Simulation summary

Crystal	Space group	Functional	Imaginary part of the interband dielectric function at 3 eV	Imaginary part of the interband dielectric function at 5 eV
MgIr2Al2	P4/mbm, tetragonal	r2SCAN	6.1	9.0